{"formula": "gas-phase electron-impact dissociative ionization Pd(PF3) + e⁻ → PF3⁺ + Pd + 2e⁻", "xc": "r2SCAN-D4//ωB97X-D3(BJ)", "remark": "not checked against measurements", "thermochemical threshold energy at 0 K [eV]": 13.47}
{"formula": "Ru(OH)(ads) → Ru(ads) + OH(ads) on Ru(0001)", "xc": "harmonic transition-state theory on rev-vdW-DF2", "remark": "this method missed its lab check on barriers", "log10 of the forward rate constant in s⁻¹ (200 °C)": 3.3, "log10 of the forward rate constant in s⁻¹ (300 °C)": 4.9, "log10 of the forward rate constant in s⁻¹ (400 °C)": 5.9, "log10 of the backward rate constant in s⁻¹ (300 °C, per site at unit coverages)": 8.8}
{"formula": "HfO2 in the polar orthorhombic Pca2_1 structure with Gd replacing 12.5% and Ge replacing 6.25% of the cations, charge-balanced by vacancies on 3.12% of the O sites", "case": "at zero stress, single quasirandom Hf26Gd4Ge2O62 supercell without domain walls, tensor axes: 1 long axis, 3 along P (P = 0 in fluorite)", "xc": "DFT-r2SCAN", "remark": "not checked against measurements", "elastic constant C11 [GPa]": 320, "elastic constant C22 [GPa]": 361, "elastic constant C33 [GPa]": 362, "elastic constant C23 [GPa]": 123, "elastic constant C13 [GPa]": 103, "elastic constant C12 [GPa]": 130}
{"formula": "Ni(Me-amd)2 adsorbed on Ni-terminated δ-Ni2Si(100) (axes b < a < c) precovered with 6.4 CH3 per nm²", "case": "1.57 nm² cell, Me-amd: N,N'-dimethylacetamidinate", "xc": "r2SCAN+rVV10//rev-vdW-DF2", "remark": "the same calculation in rev-vdW-DF2 missed its lab check on clean surfaces; the surface itself rearranges; the layer rearranges into a higher form than its reference, and a lower one may exist", "adsorption energy (negative if bound) [eV]": -1.98, "change in adsorption energy from the clean surface (positive if weaker) [eV]": 2.64}
{"formula": "dissociative attachment of a free electron to ReI2 (gas phase, products ReI⁻ and I)", "xc": "PBE0-D3(BJ)//ωB97X-D3(BJ)", "remark": "not checked against measurements", "thermochemical threshold energy at 0 K [eV]": 1.73}
{"formula": "OH-covered am-InGaZnO4 in a rearranged geometry, with 0.9 × 10¹⁴ OH/cm² replaced by F", "case": "surface area of 1.16 nm² per cell", "xc": "HSE06//r2SCAN+rVV10", "remark": "one patch of a glass that a learned potential made", "shift of the vacuum level from the unmodified surface (against the potential deep in the slab) [eV]": 0.06}
{"formula": "Si(111), with one F on each top Si atom", "case": "etch step (*Si)SiF3 + F2(g) → *SiF + SiF4(g) (F2 breaking the last Si-Si back bond; once the site has reacted with 2 F2), 1.15 nm² cell", "xc": "rev-vdW-DF2//r2SCAN+rVV10", "remark": "not checked against measurements; an adsorbed atom starts beneath the surface", "adsorption energy before reaction (negative if bound) [eV]": -0.06, "reaction energy (from the separated reactants to the separated products, at the best site found) [eV]": -7.93}
{"formula": "the reaction MoOF2* → MoOF* + F* on Mo(110)", "xc": "rev-vdW-DF2", "Mo-F distance in the transition state (breaking bond) [Å]": 2.51, "magnitude of the transition state's imaginary frequency (rigid slab) [cm-1]": 143, "net Bader charge on the adsorbate in the transition state [e]": -1.44, "zero-point correction to the forward barrier [eV]": -0.02}
{"formula": "surface reaction NH3_ads → NH2_ads + H_ads on CoAl(110), Al/Co termination", "xc": "harmonic transition-state theory on RPBE//rev-vdW-DF2", "log10 of the forward rate constant in s⁻¹ (200 °C)": 2.4, "log10 of the forward rate constant in s⁻¹ (300 °C)": 4.1, "log10 of the forward rate constant in s⁻¹ (400 °C)": 5.4, "log10 of the backward rate constant in s⁻¹ (300 °C, per site at unit coverages)": 1.6, "log10 of the reaction probability per collision from the gas (300 °C)": -7.9}
{"formula": "short-circuited Cu(001)/PbTiO3(001)/Cu(001) capacitor with a tetragonal P4mm film", "case": "17 cation planes thick, ending in PbO, fcc Cu strained to fit the film, abrupt single-domain model, planes counted from the interface that the polarization points away from", "xc": "r2SCAN+rVV10", "remark": "not checked against measurements; the electrode is strained by up to 8.7%", "density of states at the Fermi level in cation plane 1 [per eV per cation]": 0.057, "density of states at the Fermi level in cation plane 2 [per eV per cation]": 0.021, "density of states at the Fermi level in cation plane 3 [per eV per cation]": 0.0017, "density of states at the Fermi level in cation plane 4 [per eV per cation]": 0.00080, "density of states at the Fermi level in cation plane 5 [per eV per cation]": 3.4e-05, "density of states at the Fermi level in cation plane 6 [per eV per cation]": 3.7e-05}
{"formula": "cubic In2O3", "case": "Cu atom occupying an In lattice site, In site surrounded by 6 O atoms averaging 2.18 Å away, m_tot(q = +1) = 3 μB, m_tot(q = 0) = 2 μB", "xc": "HSE06 + one-dimensional multiphonon theory", "remark": "the spin is unsure; other routes probably dominate; such values missed their lab check badly, and real capture can be far faster", "direct multiphonon capture cross-section at 300 K (electron capture at charge +1) [cm²]": 5.5e-20, "direct multiphonon capture cross-section at 150 K (electron capture at charge +1) [cm²]": 4.1e-21, "direct multiphonon capture cross-section at 450 K (electron capture at charge +1) [cm²]": 3.8e-19, "direct multiphonon capture coefficient at 300 K (electron capture at charge +1) [cm³/s]": 1.4e-12, "activation energy of the capture cross-section near 300 K (electron capture at charge +1) [eV]": 0.12}
{"formula": "bare TiN(100)", "case": "ordered monolayer of the carboxylic acid C13H26O2 (R-COOH → RCOO* + ½ H2, R = dodecyl)", "xc": "rev-vdW-DF2", "remark": "this kind of calculation missed its lab check", "packing density with the lowest energy per molecule (out of 3.2, 3.74 and 4.48) [molecules/nm²]": 4.48}